When monoclinic AlMgN3Si (space group Cc) is calculated with DFT (r2SCAN), the optical dielectric constant is 4.12, the wavenumber of the lowest optical phonon at the Γ point is 246 cm-1, the highest zone-centre phonon wavenumber with the longitudinal-optical (LO) correction is 1042 cm-1 and the mean polar phonon frequency is 496 cm-1.
We ran DFT (r2SCAN) on cubic Br8CaSr3 (space group Pm-3m) and found that its optical dielectric constant is 3.19.
When tetragonal BrClSr (space group P4/nmm) is calculated with DFT (r2SCAN), the optical dielectric constant is 3.22, the wavenumber of the lowest optical phonon at the Γ point is 42 cm-1, the highest zone-centre phonon wavenumber with the longitudinal-optical (LO) correction is 242 cm-1 and the mean polar phonon frequency is 46 cm-1.
We ran DFT (r2SCAN) on AlB5P6O24 (space group P-4) and found that its optical dielectric constant is 2.16.